Task: estimate the r2SCAN+D3(BJ) result for a 2D slab of alpha-gallium germanium telluride (1L).
Answer: electron affinity 4.02 eV

Task: estimate the r2SCAN+D3(BJ) result for a neutral Zr monovacancy in HfZrS2Te2 (No. 6) (24-atom cell, chemical potentials of the pure elements).
Answer: formation energy 5.61 eV

Q: What does WC give for the (001) face of FePtSi2 (No. 4) (9.4 Å thick film) (remark: doubtful)?
A: The work function is 4.90 eV.

Task: estimate the r2SCAN+rVV10 result for Sb on the Mo site (site 2 of 2) in WMo3S8 (No. 44) (1/6 substitution).
Answer: calculated gap between filled and empty levels 0.000 eV

Task: estimate the r2SCAN result for neutral C in an interstitial position in face-centered cubic aluminum (27-atom supercell).
Answer: density of states within about 0.4 eV of the Fermi level 0.371 states/eV per atom

Q: What does HSE06 give for Be3CuO4 (No. 38)?
A: The largest spin moment on one atom is 0.736 μB.

Q: What does MACE-MPA-0 (machine-learned potential) give for a neutral Mg interstitial in B4 magnesium sulphide ((0001) biaxial strain ε = +1.6%, 36-atom cell, S-rich limit)?
A: The formation energy is 4.51 eV.

Task: estimate the MACE-MPA-0 (machine-learned potential) result for N substituting for C in TiMoC (P3m1) (1 in 9).
Answer: substitution energy -1.04 eV

Q: What does LDA give for the (11-20) face of wurtzite aluminium phosphide (5.8 Å thick film)?
A: The surface energy is 1.12 J/m².

Task: estimate the PET-MAD-S 1.6 (machine-learned potential) result for InGa2Sb3 (Imm2).
Answer: lowest optical phonon at the zone centre (negative if imaginary) 50.35 cm⁻¹

Q: What does SevenNet-0 (machine-learned potential) give for SiGeO4 (No. 4)?
A: The volume is 16.2 Å³ per atom.

Q: What does PBE give for As on the Si site in TiPtSi (No. 62) (25% As doping) (remark: doubtful)?
A: The net spin moment of the cell is 0.019 μB and the largest spin moment on one atom is 0.004 μB.

Task: estimate the PBEsol result for Cu4OS (No. 215).
Answer: volume 15.6 Å³ per atom

Q: What does HSE06@PBE give for the (001) surface of K2MgH2F2 (I4/mmm) (13.3 Å film)?
A: The electron affinity is 0.70 eV.

Q: What does PBEsol give for a sheet of P?
A: The ionization potential is 6.18 eV.

Task: estimate the PBEsol result for ScAlIn2O6 (No. 146).
Answer: hole mass (harmonic mean over directions) 1.528 m_e, shear modulus (Hill average) 77.28 GPa, Young's modulus (Hill average) 203.4 GPa, highest zone-centre vibration of the computed cell 631.0 cm⁻¹, energy of mixing from ScInO3 and AlInO3 in the R32 structure -0.268 meV/atom and Poisson's ratio (Hill average) 0.316